Calculated properties

Within r2SCAN, an isolated Au solute atom in Hf5ZrN6 (space group #12) is found to have a solution energy of Au relative to its pure element of 3.68 eV, an enthalpy of dissolution per Au atom at saturation of 3.70 eV and an Au solute misfit volume ΔV of 4.4 Å³.
An isolated Au solute atom in Hf2Nb2Rh (space group #139) was studied in r2SCAN, where its solution energy of Au relative to its pure element equals -1.30 eV, its enthalpy of dissolution per Au atom at saturation equals 0.08 eV and its Au solute misfit volume ΔV equals 4.4 Å³.
Within r2SCAN, an isolated Au solute atom in Ti4AlC3 (space group #194) is found to have a solution energy of Au relative to its pure element of -0.12 eV, an enthalpy of dissolution per Au atom at saturation of 0.56 eV and an Au solute misfit volume ΔV of 0.4 Å³.
A dilute Au solute in Ta5Mo4Fe (space group P4/mmm) was studied in r2SCAN, where its solution energy of Au relative to its pure element equals -0.04 eV, its enthalpy of dissolution per Au atom at saturation equals 0.26 eV and its Au solute misfit volume ΔV equals 1.9 Å³.
An isolated Au solute atom in Ir2Si (space group #62) was studied in r2SCAN, where its solution energy of Au relative to its pure element equals 1.30 eV, its enthalpy of dissolution per Au atom at saturation equals 1.30 eV and its Au solute misfit volume ΔV equals 3.8 Å³.
An isolated Au solute atom in Ga2Ti5N3 (space group #166) was studied in r2SCAN, where its solution energy of Au relative to its pure element equals -0.28 eV, its enthalpy of dissolution per Au atom at saturation equals 0.21 eV and its Au solute misfit volume ΔV equals 2.8 Å³.
A dilute Au solute in SnGe3 (space group P-4m2) was studied in r2SCAN, where its solution energy of Au relative to its pure element equals 0.71 eV, its enthalpy of dissolution per Au atom at saturation equals 0.99 eV and its Au solute misfit volume ΔV equals 1.7 Å³.
Within r2SCAN, an isolated Au solute atom in Hf5Si4 (space group #92) is found to have a solution energy of Au relative to its pure element of 0.45 eV, an enthalpy of dissolution per Au atom at saturation of 0.95 eV and an Au solute misfit volume ΔV of 7.5 Å³.